Computed values

Crystal & Space group & Case & Functional & Remark & Result \\
\hline
dysprosia & Ia$\bar{3}$, cubic & interstitial silver (Ag$_{\mathrm{i}}$) & r2SCAN & the guest may have taken a host atom's site; this charge state isn't settled & shortest Ag–O bond length, q = -2 2.45 Å \\
tausonite (STO) & - & substitutional silver on the titanium site (Ag$_{\mathrm{Ti}}$) & DD-RSH-CAM & - & shortest Ag–O bond length, q = -3 2.20 Å; Ag dopant offset from the lattice site at q = -3 0.09 Å \\
hafnon (hafnium silicate) & - & substitutional silver on the silicon site (Ag$_{\mathrm{Si}}$) & DD-RSH-CAM & - & shortest Ag–O bond length, q = +1 1.90 Å; Ag dopant offset from the lattice site at q = +1 1.13 Å; shortest Ag–O bond length, q = -1 1.84 Å; Ag dopant offset from the lattice site at q = -1 0.58 Å; shortest Ag–O bond length, q = -2 1.91 Å; Ag dopant offset from the lattice site at q = -2 0.62 Å \\
wurtzite BeO & - & silver substitutional on beryllium & r2SCAN & - & shortest Ag–O bond length, q = -3 2.14 Å; Ag dopant offset from the lattice site at q = -3 0.13 Å \\